Task: estimate the r²SCAN result for Sn$_2$Si$_5$C$_4$Ge$_3$ [Cm].
Answer: bulk modulus 120 GPa

Q: What does SevenNet-0 (machine-learned potential) give for SrCo2Ga2 [I4/mmm]?
A: The bulk modulus is 75 GPa.

Q: What does PET-OMAD-S (machine-learned potential) give for Ru$_4$Pd$_4$SbAs$_3$ [P$\bar{4}$3m]?
A: The bulk modulus is 182 GPa.

Task: estimate the PBEsol result for V3SiC [Cmcm].
Answer: bulk modulus 231 GPa

Task: estimate the PBEsol result for CrAs$_2$ [Cmc2$_1$].
Answer: bulk modulus 147 GPa

Q: What does PBEsol give for Fe$_4$Ir$_4$Mn$_4$Al$_3$Ga [P$\bar{4}$3m]?
A: The bulk modulus is 172 GPa.

Q: What does MACE-MPA-0+D3(BJ) (machine-learned potential) give for MgZn2CdSSeTe2 [P1]?
A: The bulk modulus is 51 GPa.

Task: estimate the HISS result for Mg$_2$RhAl$_3$ [R$\bar{3}$m].
Answer: bulk modulus 101 GPa

Q: What does MACE-MPA-0 (machine-learned potential) give for BaAuIn$_3$ [I4mm]?
A: The bulk modulus is 38 GPa.

Task: estimate the PBEsol result for Mg$_3$Y$_3$PdCu$_2$ [P$\bar{6}$2m].
Answer: bulk modulus 68 GPa

Q: What does PET-OMat-S (machine-learned potential) give for ZnCdHgS3 [Cc]?
A: The bulk modulus is 57 GPa.

Task: estimate the r²SCAN result for V$_6$CrGa [Pm$\bar{3}$].
Answer: bulk modulus 198 GPa

Q: What does SevenNet-0 (machine-learned potential) give for Mn4CoCu3Zn8 [Fmmm] (remark: doubtful: it relaxed to a cell whose proportions differ from the given one's by over 8%)?
A: The bulk modulus is 89 GPa.

Q: What does PET-OMat-S (machine-learned potential) give for Mg$_2$Zn$_5$Hg$_3$S$_6$Se$_4$ [C2]?
A: The bulk modulus is 54 GPa.

Task: estimate the PET-MAD-S 1.6 (machine-learned potential) result for GaIn4AsPSb3 [Pm].
Answer: bulk modulus 50 GPa

Q: What does rigid-ion Morse (force field) give for Mg$_8$Si$_3$GeO$_{16}$ [Pm]?
A: The bulk modulus is 120 GPa.